Within rVV10, Ta2Se (P4/nmm) is found to have a DOS near E_F (about ±0.2 eV) of 0.706 states/eV per atom.

A thin film exposing the (100) face of NbPt3 (about 9 Å thick, with palladium in place of the outermost platinum) was studied in DFT (r2SCAN), where its DOS near E_F (about ±0.2 eV) equals 0.723 states/eV per atom.

Ba3Al2GeSi (Imm2) was studied in hybrid DFT (HSE06), where its DOS near E_F (about ±0.2 eV) equals 0.308 states/eV per atom.

Within hybrid DFT (HSE06), the (010) surface of La3Bi2Te (Immm) (9.8 Å thick film) (remark: doubtful) is found to have a DOS near E_F (about ±0.2 eV) of 0.253 states/eV per atom.

The (10-11) surface of Ir4Rh (R-3m) (7.0 Å thick film) was studied in DFT (r2SCAN), where its DOS near E_F (about ±0.2 eV) equals 1.259 states/eV per atom.

The (001) surface of Sc3Rh (Pnma) (9.0 Å thick film) was studied in DFT (r2SCAN), where its DOS near E_F (about ±0.2 eV) equals 0.973 states/eV per atom.

Within DFT (LDA), the (110) surface of Pd8Sn (I4/mmm) (5.9 Å thick film) is found to have a DOS near E_F (about ±0.2 eV) of 1.305 states/eV per atom.

The (100) surface of α-WB (I41/amd) (7.8 Å film) was studied in r²SCAN+SOC, where its DOS near E_F (about ±0.2 eV) equals 0.542 states/eV per atom.

Within r²SCAN+D3(BJ), the (100) surface of TiWCu (P4/nmm) (6.3 Å thick film) is found to have a DOS near E_F (about ±0.2 eV) of 0.941 states/eV per atom.

ordered Cs1.5Rb1.5Bi (P3m1) was studied in DFT-PBEsol, where its DOS near E_F (about ±0.2 eV) equals 0.557 states/eV per atom, its Voigt–Reuss–Hill shear modulus equals 4.72 GPa, its polycrystalline Young's modulus (Hill) equals 12.15 GPa, its C11 equals 17.09 GPa, its C12 equals 8.23 GPa and its C13 equals 3.58 GPa.

Within r²SCAN+D3(BJ), the (100) surface of CaAlSi (I41md) (12.6 Å thick film) is found to have a DOS near E_F (about ±0.2 eV) of 0.368 states/eV per atom.

Within GAM, CrRh2 (P63/mmc) is found to have a DOS near E_F (about ±0.2 eV) of 0.860 states/eV per atom.

Within hybrid DFT (HSE06), the (10-10) surface of Y3CBi (P63/mmc) (11.7 Å film) is found to have a DOS near E_F (about ±0.2 eV) of 0.663 states/eV per atom.

The (100) surface of ZrCoBC (P4/nmm) (6.7 Å thick film) was studied in hybrid DFT (HSE06), where its DOS near E_F (about ±0.2 eV) equals 0.311 states/eV per atom.

The (010) surface of ScNbP (Pnma) (7.1 Å thick film) was studied in DFT-PBEsol, where its DOS near E_F (about ±0.2 eV) equals 0.880 states/eV per atom.

The (110) surface of TiVWMn (F-43m) (8.5 Å thick film) was studied in DFT-PBEsol, where its DOS near E_F (about ±0.2 eV) equals 1.263 states/eV per atom.